[HISS] NiAl8 (I4/mmm), neutral Ni-on-Al antisite (NiAl) (next to 11 Al and 1 Ni), 27-atom host supercell: density of electronic states g(E) within roughly 0.4 eV on either side of the Fermi level = 0.337 states/eV per atom
[SOGGA11] Ti2NbSn (P42/mmc), Zr substituting for Nb (ZrNb), 1 of 8 replaced: density of electronic states g(E) within roughly 0.4 eV on either side of the Fermi level = 1.400 states/eV per atom
[LDA] Y4C2Te (P21/m), P substituting for Te (PTe), 1 of 4 replaced: density of electronic states g(E) within roughly 0.4 eV on either side of the Fermi level = 0.516 states/eV per atom
[rVV10] CuAs2Se (P3m1), Li substituting for Cu (LiCu), 1 of 9 replaced: density of electronic states g(E) within roughly 0.4 eV on either side of the Fermi level = 0.499 states/eV per atom
[optB88-vdW] Hf5CuPb3 (P63/mcm), Ta substituting for Hf (8-fold site), 10% Ta: density of electronic states g(E) within roughly 0.4 eV on either side of the Fermi level = 0.700 states/eV per atom
[r2SCAN] BaMg4Ge2Si (P4/mmm), neutral Si vacancy (VSi), 32-atom host supercell: density of electronic states g(E) within roughly 0.4 eV on either side of the Fermi level = 0.218 states/eV per atom
[r2SCAN] Ag3Cu2 (R-3m), neutral Ag vacancy (VAg) (next to 9 Ag and 3 Cu), 35-atom host supercell: density of electronic states g(E) within roughly 0.4 eV on either side of the Fermi level = 0.272 states/eV per atom
[HSE12s] Sr3Cu2AgZn3 (P-62c): density of electronic states g(E) within roughly 0.4 eV on either side of the Fermi level = 0.516 states/eV per atom
[r2SCAN] Mn5CoNi4 (P4/m): density of electronic states g(E) within roughly 0.4 eV on either side of the Fermi level = 0.295 states/eV per atom, DOS spin polarization near E_F = 3.74 %, largest on-site spin moment = 3.788 Bohr magnetons
[r2SCAN+rVV10] Ru2CoCu2Al5 (P4mm), Ni substituting for Co (NiCo), 1 of 4 replaced (remark: doubtful): density of electronic states g(E) within roughly 0.4 eV on either side of the Fermi level = 0.350 states/eV per atom, M_tot per cell = 1.618 Bohr magnetons
[r2SCAN] Pt2PdAl (P4/mbm), neutral Pd vacancy (VPd), 32-atom host supercell: density of electronic states g(E) within roughly 0.4 eV on either side of the Fermi level = 0.534 states/eV per atom
[r2SCAN+rVV10] Mo2AlC (R3m), Ta substituting for Mo (TaMo) (site 2 of 2), 1 of 14 replaced: density of electronic states g(E) within roughly 0.4 eV on either side of the Fermi level = 0.544 states/eV per atom
[HSE06] Y2AsSb (R-3m): density of electronic states g(E) within roughly 0.4 eV on either side of the Fermi level = 0.098 states/eV per atom
[BEEF-vdW] Hf2Mo3Si (P63/mmc), Zr substituting for Hf (ZrHf), x_Zr = 8.33%: density of electronic states g(E) within roughly 0.4 eV on either side of the Fermi level = 0.721 states/eV per atom
[HSE12s+SOC] CuSbSnS4 (Imma), Pb substituting for Sn, 1 in 4: density of electronic states g(E) within roughly 0.4 eV on either side of the Fermi level = 0.259 states/eV per atom
[PBEsol] rhombohedral Sb, Au at a substitutional site (AuSb), x_Au = 3.12%: density of electronic states g(E) within roughly 0.4 eV on either side of the Fermi level = 0.358 states/eV per atom
[r2SCAN] TiVGe (P4/nmm), As substituting for Ge (As_{Ge}), 1 of 8 replaced: density of electronic states g(E) within roughly 0.4 eV on either side of the Fermi level = 0.541 states/eV per atom
[HSE06] La3PSe2 (C2/m): density of electronic states g(E) within roughly 0.4 eV on either side of the Fermi level = 0.370 states/eV per atom
[r2SCAN] Y4SiGeS2 (I-4m2): density of electronic states g(E) within roughly 0.4 eV on either side of the Fermi level = 0.200 states/eV per atom
[WC] NbSi2 (P3112), neutral Nb vacancy, 27-atom cell: density of electronic states g(E) within roughly 0.4 eV on either side of the Fermi level = 0.330 states/eV per atom
[PBEsol] SrAu2In (P63/mmc), neutral H interstitial, 32-atom cell: density of electronic states g(E) within roughly 0.4 eV on either side of the Fermi level = 0.433 states/eV per atom
[HSE06] MgTi2Sn (P4/mmm), Au substituting for Mg (AuMg), 1 of 8 replaced: density of electronic states g(E) within roughly 0.4 eV on either side of the Fermi level = 0.629 states/eV per atom
[HISS] Zr7TaC4N4 (Pm), Hf substituting for Zr (HfZr) (site 5 of 7), x_Hf = 14.3%: density of electronic states g(E) within roughly 0.4 eV on either side of the Fermi level = 0.219 states/eV per atom
[HSE06] Zr2Rh2Ag (P4/mbm), Nb substituting for Zr, 1 in 12: density of electronic states g(E) within roughly 0.4 eV on either side of the Fermi level = 0.509 states/eV per atom
[r2SCAN] CoNi3Cu2Al6 (P4mm), Hg substituting for Al (HgAl) (site 2 of 6), x_Hg = 8.33%: density of electronic states g(E) within roughly 0.4 eV on either side of the Fermi level = 0.327 states/eV per atom, DOS spin polarization near E_F = 4.35 %, M_tot per cell = 1.196 Bohr magnetons, largest on-site spin moment = 0.682 Bohr magnetons
[HSE03] RuWO5 (Pmma): density of electronic states g(E) within roughly 0.4 eV on either side of the Fermi level = 0.199 states/eV per atom
[MS1] CoPd (P-6m2), Ni substituting for Pd (NiPd) (site 1 of 2), x_Ni = 25%: density of electronic states g(E) within roughly 0.4 eV on either side of the Fermi level = 0.701 states/eV per atom, DOS spin polarization near E_F = -45.35 %, M_tot per cell = 8.924 Bohr magnetons, largest on-site spin moment = 1.913 Bohr magnetons
[r2SCAN+SOC] Pt3Al (P4/mbm): density of electronic states g(E) within roughly 0.4 eV on either side of the Fermi level = 0.521 states/eV per atom
[HSE06] Mg3Rh3In (R-3m): density of electronic states g(E) within roughly 0.4 eV on either side of the Fermi level = 0.218 states/eV per atom
[PBEsol] MgCuIn4 (I4/mcm), Au substituting for Cu (AuCu), 1 of 4 replaced: density of electronic states g(E) within roughly 0.4 eV on either side of the Fermi level = 0.300 states/eV per atom
[SOGGA] YFe4As2 (P42/mnm), P substituting for As (PAs), 1 of 8 replaced: density of electronic states g(E) within roughly 0.4 eV on either side of the Fermi level = 0.944 states/eV per atom, DOS spin polarization near E_F = -34.44 %, M_tot per cell = 34.76 Bohr magnetons, largest on-site spin moment = 2.302 Bohr magnetons
[BEEF-vdW] Ta6VC7 (R-3m): density of electronic states g(E) within roughly 0.4 eV on either side of the Fermi level = 0.368 states/eV per atom